First-principles data

DFT (LDA) predicts that neutral boron at an interstitial site in La₈SnSb₃Te₄ [#166] (calculated in a cell of 32 atoms) has an average DOS within approximately ±0.4 eV of the Fermi level of 0.379 states/eV per atom.